Computed values

formula & space group & system & functional & remark & result \\
\hline
3R-niobium disulfide & - & nanosheet, 2 monolayers & r2SCAN+rVV10 & - & density of states within about 0.2 eV of the Fermi level 0.921 states/eV per atom \\
In (indium) & P63/mmc & - & WC & doubtful & density of states within about 0.2 eV of the Fermi level 0.456 states/eV per atom; mean Fermi velocity 10.33 10⁵ m/s \\
(110)-oriented FePt2Hg surface & P4/mmm & thickness t = 8.1 Å & PBE & - & density of states within about 0.2 eV of the Fermi level 0.717 states/eV per atom \\
CaSb2 (calcium diantimonide) & - & film, in (010) orientation,, approximately 9 Å thick & r2SCAN & doubtful & density of states within about 0.2 eV of the Fermi level 0.463 states/eV per atom \\
CoNiSi4 & - & film, in (11-20) orientation,, thickness ≈ 9 Å, indexed as {110} in the underlying cubic cell, Ir substituted for the outermost Co & PBE & - & density of states within about 0.2 eV of the Fermi level 0.336 states/eV per atom \\
SrNi2As2 & I4/mmm & - & PBEsol & - & density of states within about 0.2 eV of the Fermi level 0.539 states/eV per atom \\
(101)-oriented SrCo2As2 surface & I4/mmm & thickness t = 11.3 Å & PBE & - & density of states within about 0.2 eV of the Fermi level 0.764 states/eV per atom; largest spin moment on one atom 0.000 μB \\
Hf2TiSe6 & R-3 & - & PW91 & doubtful & density of states within about 0.2 eV of the Fermi level 0.140 states/eV per atom \\
fluorite-type LaH2 & Fm-3m & (311) surface, 10.1 Å film & r2SCAN+D4 & - & density of states within about 0.2 eV of the Fermi level 0.350 states/eV per atom \\
ordered Ta0.5Nb0.5Al3 & C2/m & - & rev-vdW-DF2 & - & density of states within about 0.2 eV of the Fermi level 0.139 states/eV per atom \\
(110)-oriented half-Heusler LuPtBi surface & - & thickness t = 4.6 Å & LDA & doubtful & density of states within about 0.2 eV of the Fermi level 0.202 states/eV per atom \\
α-TiCl3 & R-3 & sheet, 2 layers & LDA & - & density of states within about 0.2 eV of the Fermi level 0.681 states/eV per atom; spin polarisation near the Fermi level 95.44 %; largest spin moment on one atom 0.784 μB \\
(100)-oriented CaBe2Ge2 surface & P4/nmm & thickness t = 8.1 Å & PBE+D3(BJ) & doubtful: the k-mesh, or the interpolation on it, may be too coarse & density of states within about 0.2 eV of the Fermi level 0.290 states/eV per atom \\
NiFe & R-3m & (10-11) surface, 8.5 Å film & r2SCAN & - & density of states within about 0.2 eV of the Fermi level 0.803 states/eV per atom; spin polarisation near the Fermi level -66.78 %; largest spin moment on one atom 2.968 μB \\
PtNiZn2 & - & film, in (110) orientation,, approximately 9 Å in thickness, {101}-oriented with respect to the parent tetragonal axes & PBE & - & density of states within about 0.2 eV of the Fermi level 0.391 states/eV per atom \\
Ti2NbCN2 & Immm & (001) surface, 18.3 Å film & WC & - & density of states within about 0.2 eV of the Fermi level 0.410 states/eV per atom \\
B2 CoFe & Pm-3m & (110) surface, 7.9 Å film & PBE & - & density of states within about 0.2 eV of the Fermi level 0.619 states/eV per atom; spin polarisation near the Fermi level -58.55 %; largest spin moment on one atom 2.905 μB \\
(100)-oriented Hf4AgCu surface & C2/m & thickness t = 22.7 Å & PBEsol & - & density of states within about 0.2 eV of the Fermi level 0.995 states/eV per atom \\
(110)-oriented CoCuAl surface & F-43m & thickness t = 9.8 Å & PBE & doubtful: the cells may differ in a second way, such as a distortion that only some of them made, so their differences needn't come from the stated change & density of states within about 0.2 eV of the Fermi level 1.012 states/eV per atom; spin polarisation near the Fermi level -44.05 %; largest spin moment on one atom 1.307 μB \\
Ti5AlI2 & I4/mmm & nanosheet, 1L & LDA & - & density of states within about 0.2 eV of the Fermi level 1.020 states/eV per atom \\
(110)-oriented B2 YRh surface & - & thickness t = 9.6 Å & rev-vdW-DF2 & - & density of states within about 0.2 eV of the Fermi level 0.617 states/eV per atom \\
VCr2Se2Te4 & C2/m & nanosheet, 2 monolayers & rVV10 & - & density of states within about 0.2 eV of the Fermi level 0.539 states/eV per atom; spin polarisation near the Fermi level 45.44 %; largest spin moment on one atom 2.508 μB \\
CuAl2-type Zr2Rh & - & - & r2SCAN & - & density of states within about 0.2 eV of the Fermi level 1.291 states/eV per atom \\
(110)-oriented Co2PtPd surface & Pmmm & thickness t = 4.4 Å & PBEsol & - & density of states within about 0.2 eV of the Fermi level 1.384 states/eV per atom; spin polarisation near the Fermi level -72.46 %; largest spin moment on one atom 2.017 μB \\
rock-salt ScBi & Fm-3m & - & vdW-DF-cx & - & density of states within about 0.2 eV of the Fermi level 0.195 states/eV per atom; mean Fermi velocity 6.405 10⁵ m/s \\
NiAs-type IrSn & - & - & PBE & - & density of states within about 0.2 eV of the Fermi level 0.402 states/eV per atom; mean Fermi velocity 7.627 10⁵ m/s \\
TaN (tantalum nitride) & P63/mmc & - & PBEsol & - & density of states within about 0.2 eV of the Fermi level 0.260 states/eV per atom \\
Cu (copper) & - & film, in (0001) orientation,, ≈14 Å thick, Cu → Co substitution at the outermost Cu sites & LDA & - & density of states within about 0.2 eV of the Fermi level 0.778 states/eV per atom; spin polarisation near the Fermi level -58.73 %; largest spin moment on one atom 1.598 μB \\
(100)-oriented FeNiB2 surface & Pmn21 & thickness t = 4.6 Å & PBE & doubtful & density of states within about 0.2 eV of the Fermi level 0.516 states/eV per atom \\
(11-20)-oriented TaSiC2 surface & P63mc & thickness t = 4.8 Å & PBEsol & - & density of states within about 0.2 eV of the Fermi level 0.306 states/eV per atom \\
CaAlSi & - & film, in (11-20) orientation,, thickness t ≈ 10 Å (ordered-cell indices) & r2SCAN & - & density of states within about 0.2 eV of the Fermi level 0.410 states/eV per atom \\
(110)-oriented PtNi2 surface & I4/mmm & thickness t = 9.3 Å & PBEsol & - & density of states within about 0.2 eV of the Fermi level 1.613 states/eV per atom; spin polarisation near the Fermi level -65.39 %; largest spin moment on one atom 0.740 μB \\